Crystal	Space group	Method	Remark	Result
BaNi2F6	P-31m, no. 162	r²SCAN+U	the magnetic order is undecided	magnetic moment per atom 0.44 μB per atom
RbCu3O2(0001)	P-3m1, no. 164	r2SCAN	-	ionization potential (IP) 2.24 eV
Ca2MnO4	I41/acd, no. 142	r²SCAN+U	-	bulk modulus B0 156 GPa
SrZn2N2	P-3m1, no. 164	HSE06	-	magnetic moment per atom 0.00 μB per atom
ScHfN2	P4/mmm, no. 123	r2SCAN	-	average volume per atom 11.4 Å³ per atom
PbVO3	P21/m, no. 11	HSE06, on the structure from r²SCAN+U, of the electrons alone, at long wavelengths	-	HSE06 refractive index 2.206; HSE06 birefringence 0.118
FeAlF5	Cmcm, no. 63	r²SCAN+U	-	magnetic moment per atom 0.00 μB per atom
Ba16GeO17	P21/m, no. 11	r²SCAN+rVV10 with independent particles and HSE06's gap	-	difference in optical absorption threshold between polarizations 1.57 eV; ε∞ (IPA) 3.96; maximum theoretical power conversion efficiency (PCE) of a solar absorber layer 500 nm thick 18.5 %; abs. coeff. (589 nm) 2.46 per μm